Crystal & Symmetry & System & Functional & Remark & Result & measured \\
\hline
gas-phase electron-impact dissociative ionization e + Sb(NH$_{2}$)$_{2}$ → Sb(NH$_{2}$)⁺ + NH$_{2}$ + 2e & - & - & B2GP-PLYP-D3(BJ)//ωB97X-D3(BJ) & not checked against measurements & thermochemical threshold energy at 0 K 9.84 eV & - \\
O vacancy with added N near the amorphous SiO$_{2}$/amorphous InGaZnO$_{4}$ interface (model 2) & - & 2.3 Å into the amorphous InGaZnO4 from interface 1 & HSE06 & one site in one model; includes a wider rearrangement of the stack; this method missed its lab check & transition level above valence band of amorphous InGaZnO4 (+2/+1) 1.49 eV & - \\
the gas-phase dissociative electron attachment e⁻ + B(GeH3)Cl2 → B(GeH3)Cl + Cl⁻ & - & - & CCSD(T)//ωB97X-D3(BJ) & not checked against measurements & thermochemical threshold energy at 0 K 1.53 eV & - \\
CFCl$_{2}$I → CFCl$_{2}$ + I (gas phase) & - & - & B2GP-PLYP-D3(BJ)//ωB97X-D3(BJ) & not checked against measurements & bond dissociation energy at 0 K 1.81 eV & - \\
CN adsorbed on Ru(0001) precovered with 7.9 CH per nm² & - & 1.02 nm² cell & RPBE//rev-vdW-DF2 & the same calculation in rev-vdW-DF2 missed its lab check on clean surfaces; the layer has a lower arrangement that the search missed & formation energy (against CH4(g), NH3(g) and H2(g)) 2.63 eV; change in adsorption energy from the clean surface (positive if weaker) 0.33 eV & - \\
Al3Sc & Pm-3m & Mn on Sc's site at the coherent twin boundary on (111) & r2SCAN & not checked against measurements; the reference site may not be converged & segregation energy (on the site nearest the fault plane, negative if bound) -0.046 eV; segregation energy (on the lowest site near the fault, negative if bound) -0.075 eV; change in the fault energy per 1% of sites (estimated for a dilute random solution) -0.5 mJ/m² & - \\
gas-phase ion-pair formation e⁻ + HCOOMe → CH3OCO⁺ + H⁻ + e⁻ & - & parent molecule: methyl formate & ωB97M-V//ωB97X-D3(BJ) & not checked against measurements & thermochemical threshold energy at 0 K 10.77 eV & - \\
Se adatom defect in free-standing monolayer MoSe$_{2}$ (2H phase) & - & - & r2SCAN+rVV10 & the carrier is lower when delocalised; such values missed their lab check & transition level above valence band (0/-1) 1.92 eV; transition level below conduction band (0/-1) -0.35 eV; transition level relative to the vacuum level (0/-1) -3.66 eV & - \\
amorphous SiO$_{2}$ slab with an areal density of 4.1 OH per nm² & - & etch step (*O)3SiF + HF(g) + H2O(g) → (*O)2SiF2 + *OH + H2O(g) (HF breaking the Si-O back bond, with H2O as the proton's relay), at a site where one Si atom starts bonded to F at 1.59, O at 1.60, O at 1.62, O at 1.63 Å, 1.45 nm² cell & ωB97M-V//r2SCAN+rVV10 with a CCSD(T) cluster correction & not checked against measurements; one patch of a glass that a learned potential made; one site of one small amorphous model; the reference surface relaxed to a lower form; the surface is metastable, as it has a lower form & co-adsorption energy of both molecules before reaction (negative if bound) -1.18 eV; reaction energy (from the separated reactants to the separated products) -1.03 eV; reaction energy (from the separated reactants to the adsorbed products, before desorption) -1.60 eV & - \\
C–As pair (neutral atoms, isolated) & - & lowest electronic state found, relative to the separate atoms & scalar-relativistic CCSD(T) & not checked against measurements & interaction energy (0.9 Å apart) 53.08 eV; interaction energy (1 Å apart) 30.99 eV; interaction energy (1.1 Å apart) 16.49 eV; interaction energy (1.2 Å apart) 7.239 eV; interaction energy (1.3 Å apart) 1.585 eV; interaction energy (1.4 Å apart) -1.670 eV & - \\
SiF$_{2}$I* → SiF$_{2}$* + I* on the Si-terminated tetragonal MoSi$_{2}$(112) surface & - & - & rev-vdW-DF2 & not checked against measurements & reaction energy (each species adsorbed separately) -0.29 eV & - \\
He–Ba pair (neutral atoms, isolated) & - & lowest electronic state found, relative to the separate atoms & scalar-relativistic Hartree-Fock & not checked against measurements & interaction energy (3.75 Å apart) 0.099 eV; interaction energy (4 Å apart) 0.068 eV & - \\
tetragonal ZrO$_{2}$ (P42/nmc) & - & clamped to the polar phase's (001) plane at -1% biaxial strain, in its own lowest orientation & r2SCAN & the same calculation in r2SCAN+rVV10 missed its lab check & energy relative to the polar Pca21 film 29.8 meV per formula unit & - \\
S substituting for Al at the coincidence interface of RuAl(110) with Si-terminated 3C-SiC(111) & - & one solute atom per 1.64 nm², matched at 13:20 surface cells, rotated by 16.1°, SiC strained by 0.8% and -1.3% & r2SCAN & not checked against measurements; an idealized interface, with no sites tried inside the SiC; the host has moments that may be an artifact; includes a transfer of charge that parted faces wouldn't have & free-surface segregation energy from a substitutional site in bulk RuAl (negative if bound) (solute on the SiC fracture surface) -0.72 eV & - \\
Cu & Fm$\bar{3}$m & substitutional Re atom ($\mathrm{Re_{Cu}}$) & PBEsol + defect scattering theory & - & residual resistivity in the dilute limit 16.5 μΩ cm per at.% & - \\
rutile TiO2 with 1 Sr for Ti and 1 O vacancy in 16 formula units & - & lowest arrangement found, stress-free, space group Cm, the ideal rutile cell's axes a ≤ b & PBEsol & not checked against measurements; the rutile cell is partly reconstructed; the rutile cell can't hold a distortion that may lower it; the cell is polar, so this may be a frozen ferroelectric's response; undoped rutile TiO2 comes out much too soft; includes local shifts around the defects & ionic polarization from formal charges 14.8 μC/cm² & - \\
amorphous Al2O3 with 7.2 OH per nm² & - & MoO2Cl2 adsorbed on a full inhibitor layer of CF3C2H4SH (bound by CF3C2H4SH + OH* → C3H4SF3* + H2O; 2.7 per nm²), less one molecule per cell,, 1.11 nm² cell, gas at 10 Pa & transition-state theory on HSE06-D3(BJ)//r2SCAN+rVV10 & not checked against measurements; one patch of a glass that a learned potential made; the slab has a lower form; with estimated vibrations & log10 of the equilibrium fractional coverage by the intact molecule, ignoring reactions (400 °C) -2.6 & - \\
the gas-phase ion-pair formation e⁻ + InMe2(NEt2) → InMe2⁻ + NEt2⁺ (rearranged) + e⁻ & - & - & r2SCAN-D4//ωB97X-D3(BJ) & not checked against measurements & thermochemical threshold energy at 0 K 6.47 eV & - \\
RuCp2 adsorbed on Si(100)-(2×1), with one F on each dimer atom & - & coverage 0.85 per nm², intact & r2SCAN+rVV10 & not checked against measurements; the gap nearly closes, so it's sensitive to the cell and method & adsorption energy (negative if bound) -0.44 eV & - \\
bare C54-TiSi2(001) & - & O atom (bonded to O, and to Ti of the surface) of intact adsorbed O2, coverage 0.64 per nm² & r2SCAN on r2SCAN+rVV10 geometries & the thin slab distorts; the surface is metastable, as it has a lower form; at best metastable, as a reacted form is lower & Bader charge of O (ground state) -0.60 e; Bader charge of O (with the core hole, counting its charge) -0.42 e; adsorbate's gain of Bader electrons with the core hole (which overstates the charge transfer) 0.76 & - \\
L10 PdZn & - & - & TASK & not checked against measurements & Fermi surface area summed over both spins 28.2 Å⁻²; mean Fermi velocity 13.2 ×10⁵ m/s; density of states at the Fermi level 0.193 states/(eV atom) & - \\
NH$_{2}$/NH-terminated amorphous Si$_{3}$N$_{4}$ (4.3 NH$_{2}$/nm², 4.3 NH/nm²) & - & reaction [C6H4N3]* + MoCl5 → Cl* + [C6H4N3]MoCl4 at a full inhibitor layer of benzotriazole (bound by benzotriazole + NH2* → C6H4N3* + NH3; 3.4 per nm²), less one molecule per cell,, 1.16 nm² cell, gas at 10 Pa & transition-state theory on HSE06-D3(BJ)//r2SCAN+rVV10 & not checked against measurements; its edge-sharing tetrahedra may be unusually reactive; one patch of a glass that a learned potential made; the slab has a lower form; with estimated vibrations & log10 of the net rate per site in s⁻¹, ignoring competing reactions (250 °C) -0.3; log10 of the net rate per site in s⁻¹, ignoring competing reactions (400 °C) -0.7; log10 of the net rate per site in s⁻¹, ignoring competing reactions (550 °C) -0.9 & - \\
orthorhombic Ta$_{3}$N$_{5}$ & - & Na at an interstitial site ($\mathrm{Na_{i}}$) & r2SCAN & - & Bader charge of the Na atom (defect charge +1) 0.84 e & - \\
methyl-terminated OSG (SiCOH) with Me/Si ≈ 0.67 (Si$_{27}$C$_{18}$O$_{45}$H$_{54}$ cell) & - & reaction Si-CH3 + HF → Si-F + CH4 of one molecule with one Si-CH3 bond, at one 1.83 Å bond picked for a low transition state, with the attacked Si bonded to 3 O and 1 C, and the leaving C to 3 H and 1 Si at angles of 110°, 111° and 113° to the bond, with the molecule beside it, before it reacts & r2SCAN+rVV10 & the glass is a bond-switching model & Bader charge of the attacked Si 3.15 e; Bader charge of the leaving C -0.76 e; Bader charge of the molecule's F -0.80 e; Bader charge of the transferred H 0.75 e & - \\
4H-SiC & - & complex of a native C interstitial and O at an interstitial site ($\mathrm{C_{i}}$–$\mathrm{O_{i}}$), in its lowest form at each charge & HSE06 & not checked against measurements & relaxation volume (charge 0) 17.7 Å³; slope of the formation energy with tensile biaxial strain in the (001) plane (charge 0) -290 meV/%; slope of the formation energy with tensile strain under uniaxial stress along [100] (charge 0, minimum over orientations) -166 meV/%; slope of the formation energy with tensile strain under uniaxial stress along [100] (charge 0, maximum over orientations) -18 meV/% & - \\
anatase cell of 8 TiO$_{2}$ units with 1 La and 1 P occupying Ti positions & - & lowest arrangement found, stress-free, space group P1, the ideal anatase cell's axes a ≤ b, single domain at 0 K and fixed strain & LDA & the same calculation in r2SCAN+rVV10 missed its lab check; the anatase cell is probably only metastable; the anatase cell is partly reconstructed & lowest principal static permittivity 19.5; middle principal static permittivity 25.6; highest principal static permittivity 31.9 & - \\
rock-salt SrO & Fm-3m & - & HSE06 on r2SCAN+rVV10 geometries & - & theoretical band gap 4.8 eV & band gap = 6.0 eV \\
wurtzite CdSe & P6$_{3}$mc & F replacing Se ($\mathrm{F_{Se}}$) & HSE06 & this method missed its lab check & highest stable charge 1 e; lowest stable charge 0.00 e & - \\
the first intermediate in the aqueous cleavage of the In-O bond of [In(OH)3-OSi(OH)3]⁻ (a cluster model of a silicate of In) by HF & - & 3 further explicit waters, etchant at 1 mol/L, a path on which the metal first binds the new group; at this point: with the bond whole and a new group other than water on the metal & ωB97M-V/SMD//B3LYP-D4 & - & In-O Wiberg bond order (bond to the leaving group) 0.43; intrinsic atomic orbital charge on the central In 1.60 e; intrinsic atomic orbital charge on the leaving O -1.07 e; In-F Wiberg bond order (new bond) 0.35 & - \\
GaAs & F-43m & intrinsic stacking fault on (111), under 2% compressive biaxial strain in the plane & r2SCAN & - & expansion normal to the fault 0.023 Å; step in an electron's potential energy across the fault (going towards the cation face) -0.011 eV & - \\
the gas-phase reaction NbF2 → NbF + F & - & - & a collision-limit estimate on PBE0-D3(BJ) & not checked against measurements & log10 of an upper bound on the high-pressure rate constant in s⁻¹ (200 °C) -52.9; log10 of an upper bound on the high-pressure rate constant in s⁻¹ (300 °C) -40.8; log10 of an upper bound on the high-pressure rate constant in s⁻¹ (400 °C) -32.3 & - \\
interstitial H near the interfaces of the Hf$_{0.5}$Zr$_{0.5}$O$_{2}$/SiO$_{2}$/Si(001) structure & - & 6.5 Å into the Si from interface 1, the upper (001) face of Si against SiO2, bonded to 2 Si at charge +1, bonded to 1 Si at charge -1 & HISS & one site in one model; its depth differs with its charge; the same calculation in HSE06 missed its lab check & transition level above valence band of Si (+1/-1) 1.07 eV & - \\